Simulation summary

With HSE06, we obtain for Cl_i in an amorphous-SiO2 stack bounded by Mo(110) electrodes, with 1.8 more O atoms per nm² (1.9 Å from the outermost electrode layer at interface 1, areal density 8.9×10¹³ cm⁻²) (remark: one site in one model; not checked against measurements) a defect formation energy at the electrode Fermi level, referenced to Cl2 molecules of -2.74 eV. Calculations on Cl on O's site in a stack of amorphous HfO2 between TiN(001) electrodes with 5.2 more O per nm² (2.3 Å from the electrode's outer plane at interface 1, at a site bonded to 1 Hf + 1 Ti, 8.6×10¹³ per cm²) with PBEsol (remark: one site in one model; not checked against measurements) yield a formation energy at the metal gate Fermi level, chemical potentials from Cl2 and O2 molecules of 1.00 eV. With r2SCAN, we obtain for H interstitial in a W(110)/monoclinic HfO2(010)/W(110) stack (2.0 Å from the outermost electrode layer at interface 1, areal density 9.4×10¹³ cm⁻²) (remark: one site in one model; not checked against measurements) a defect formation energy at the electrode Fermi level, referenced to H2 molecules of -0.88 eV. Calculations on O interstitial in an electrode/dielectric/electrode stack of amorphous ZrO2 between TiN(001) (2.0 Å from the outermost electrode layer at interface 2, areal density 8.6×10¹³ cm⁻²) with HSE06 (remark: one site in one model; the defect moves or rebonds away from this site; includes a wider rearrangement of the stack; not checked against measurements) yield a defect formation energy at the electrode Fermi level, referenced to O2 molecules of -4.64 eV. With LAK, we obtain for interstitial H in a stack of orthorhombic Hf0.5Zr0.5O2 between TiN(111) electrodes (8.0 Å from the electrode's outer plane at interface 1, in the orthorhombic Hf0.5Zr0.5O2, 6.3×10¹³ per cm²) (remark: one site in one model; includes a wider rearrangement of the stack; far spins add noise; only one void was searched; not checked against measurements) a defect formation energy at the electrode Fermi level, referenced to H2 molecules of 0.36 eV. Calculations on Cl substituting for O in a stack of monoclinic HfO2(010) sandwiched between Mo(110) electrodes with 5.6 extra O atoms/nm² (3-fold Hf-coordinated site in m-HfO2, 10.1 Å from the electrode's outermost plane at interface 1, 9.4×10¹³ cm⁻²) with LAK (remark: one site in one model; not checked against measurements) yield a formation energy at the metal gate Fermi level, chemical potentials from Cl2 and O2 molecules of 5.44 eV. With HSE06, we obtain for interstitial O in a stack of amorphous SiO2 between Ru(0001) electrodes with 1.1 more O per nm² (interface 1, 3.5 Å on the electrode side, density per area 10.5×10¹³ cm⁻²) (remark: one site in one model; run without spin; not checked against measurements) a defect formation energy at the electrode Fermi level, referenced to O2 molecules of 1.16 eV. With HSE06, we obtain for F substituting for O in amorphous SiO2 sandwiched between Pt(111) electrodes (interface #1, 2.2 Å from the electrode's outermost atomic layer, first shell of 2 Pt and 1 Si, 9.9×10¹³/cm²) (remark: one site in one model; includes a wider rearrangement of the stack; run without spin; not checked against measurements) a formation energy at the metal gate Fermi level, chemical potentials from F2 and O2 molecules of -1.58 eV. With r2SCAN, we obtain for interstitial C in a stack of monoclinic HfO2(001) between Ti3AlC(001) electrodes (in the electrode's outer plane at interface 1, 7.5×10¹³ per cm²) (remark: one site in one model; not checked against measurements) a formation energy at the electrode's Fermi level (against graphite) of -1.22 eV. Calculations on interstitial-type C defect in an electrode/dielectric/electrode stack of Ru(0001) and amorphous HfO2 (1.0 Å from the outermost electrode layer at interface 1, areal density 10.5×10¹³ cm⁻²) with HSE06 (remark: one site in one model; its own relaxation would lower it; run without spin; not checked against measurements) yield a formation energy at the electrode's Fermi level (against graphite) of 0.01 eV. With r2SCAN, we obtain for La substituting for Hf in amorphous HfO2 sandwiched between Pt(111) electrodes (2.6 Å from the electrode's outer plane at interface 1, at a site bonded to 6 O, 9.9×10¹³ per cm²) (remark: one site in one model; includes another atom's leaving its site; includes a wider rearrangement of the stack; not checked against measurements) a formation energy for an electron chemical potential equal to the electrode Fermi level, using double-hcp La and hcp Hf as elemental references of 1.34 eV. Calculations on Y on Al's site in a stack of amorphous Al2O3 between Mo(110) electrodes (2.7 Å from the electrode's outer plane at interface 1, at a site bonded to 4 O, 8.9×10¹³ per cm²) with HSE06 (remark: one site in one model; includes a wider rearrangement of the stack; a hybrid's energy for a metal is a doubtful reference; not checked against measurements) yield a formation energy at the electrode's Fermi level (against hcp Y and fcc Al) of -1.27 eV. With r2SCAN, we obtain for an O vacancy in a stack of amorphous HfO2 and amorphous SiO2 between TiN(001) electrodes with 1.7 more O per nm² (2.1 Å from the electrode's outer plane at interface 1 (with the amorphous HfO2), at a site bonded to 2 Hf + 1 Ti, 8.6×10¹³ per cm²) (remark: one site in one model; the defect moves or rebonds away from this site; not checked against measurements) a defect formation energy at the electrode Fermi level, referenced to O2 molecules of 6.23 eV, an energy cost of moving oxygen from this site to an interstitial site deep in the electrode (negative when favourable) of 7.76 eV, a scavenging energy for moving this site's O into an existing N vacancy in the electrode (negative = favourable) of 1.65 eV and a ΔE(O: this site → nearer interface), negative if favorable of 1.54 eV. With LAK, we obtain for O replacing N in the TaN(001) / a-HfO2 / TaN(001) stack (at interface 1, in the electrode monolayer next to the oxide, with 1 Hf–defect and 5 Ta–defect bonds, 8.0×10¹³ cm⁻²) (remark: one site in one model; not checked against measurements) a formation energy at the metal gate Fermi level, chemical potentials from O2 and N2 molecules of -1.05 eV. Calculations on F on O's site in a stack of amorphous Al2O3 between Ru(0001) electrodes (2.4 Å from the electrode's outer plane at interface 1, at a site bonded to 2 Al + 1 Ru, 10.5×10¹³ per cm²) with r2SCAN (remark: one site in one model; not checked against measurements) yield a formation energy at the metal gate Fermi level, chemical potentials from F2 and O2 molecules of 0.11 eV. With HSE06, we obtain for interstitial N in a stack of amorphous Al2O3 between TaN(001) electrodes with 4.8 extra O per nm² (in the outermost electrode plane at interface 1, 8.0×10¹³ cm⁻²) (remark: one site in one model; not checked against measurements) a defect formation energy at the electrode Fermi level, referenced to N2 molecules of 1.23 eV. Calculations on an O vacancy in a stack of orthorhombic Hf0.5Zr0.5O2 between W(001) electrodes (interface #1, 2.0 Å from the electrode's outermost atomic layer, first shell of 2 Hf and 1 W, 7.5×10¹³/cm²) with HSE06 (remark: one site in one model; not checked against measurements) yield a defect formation energy at the electrode Fermi level, referenced to O2 molecules of 5.62 eV, an energy cost of moving oxygen from this site to an interstitial site deep in the electrode (negative when favourable) of 5.67 eV and a ΔE(O: this site → nearer interface), negative if favorable of 0.95 eV. With LAK, we obtain for an N vacancy in a stack of amorphous Al2O3 between TiN(001) electrodes (in the electrode's outer plane at interface 1, at a site bonded to 1 Al + 5 Ti, 8.6×10¹³ per cm²) (remark: one site in one model; not checked against measurements) a defect formation energy at the electrode Fermi level, referenced to N2 molecules of 3.61 eV.